DFT results

Formula  Symmetry  System  Method  Remark  Result
TiNbCo4  F-43m  neutral Ti-on-Nb antisite defect (TiNb), 24-atom cell, from the pure elements  PET-OMat-S (machine-learned potential)  -  formation energy -0.41 eV
ZrTi2N3  P-3m1  neutral N monovacancy (VN) (next to 6 Ti), 24-atom cell  PBEsol  -  mean outward shift of the defect site's first shell of neighbours 0.073 Å; largest shift of a host atom 0.073 Å
YB2C2  P4/mbm  neutral B monovacancy (VB), 40-atom cell  rev-vdW-DF2  -  density of states within about 0.4 eV of the Fermi level 0.151 states/eV per atom
ordered Ga0.5Al0.5Sb  P3m1  neutral Ga monovacancy (VGa), 36-atom cell  PBEsol  -  theoretical gap between filled and empty levels 0.000 eV
GeSi5N8  Pm  -  PBEsol  -  theoretical widest gap near the Fermi level 3.847 eV; theoretical gap between filled and empty levels 3.847 eV
Cs2Rb2Cl3Br  Pmm2  neutral interstitial Li atom (Li_i), under +0.8% of biaxial strain in the (100) plane ({110} on the underlying tetragonal axes), 32-atom cell, from the pure elements  MACE-MPA-0 (machine-learned potential)  -  formation energy 0.25 eV
beta-Sn3N4  P63/m  neutral Li interstitial, 28-atom cell, N-rich  PBE+D3  doubtful: it includes the strain energy of another functional's geometry  formation energy -1.40 eV
ordered InTe0.5Se0.5  Cm  two-dimensional crystal, 2 layers  vdW-DF-cx  doubtful  ionization potential 5.12 eV
Sn3Ge5S3Se5  Pm  sheet, 1 layer  rev-vdW-DF2  -  mean distance to the nearest neighbour 2.559 Å; height between the outermost atoms 8.405 Å; lattice constant a 3.953 Å; lattice constant b 8.713 Å
WSeTe  P-3m1  two-dimensional crystal, 4 layers  PBE+rVV10L  -  electron affinity 3.26 eV
MoSeTe  R3m  two-dimensional crystal, 2 layers  HSE06@PBE  -  theoretical smallest direct gap 1.325 eV
MgZnSe2  R3m  (11-20) surface, 8.2 Å film  PBE0@PBE  -  theoretical smallest direct gap 3.975 eV
K2HgO2  I4/mmm  (100) slab, 3.9 Å film  PBEsol  -  mean distance to the nearest neighbour 2.181 Å; distance between the film's outermost nuclei 2.783 Å; shortest distance between two atoms 1.975 Å
B11 ZrAg  -  (001) slab, 6.5 Å film  r2SCAN+rVV10  -  surface energy 2.80 J/m²
RuCoNi2Si8  P2/m  Al replacing Ni (AlNi) (site 2 of 2), 1 in 4  PBE  -  lattice constant a 6.811 Å; lattice constant b 3.929 Å; lattice constant c 6.712 Å; mean distance from the doped site to its 8 nearest neighbours 2.536 Å; change in volume per atom 3.815 %
Sc2O3  R3m  (11-20) slab, 8.5 Å film  PW91  -  electron affinity 1.07 eV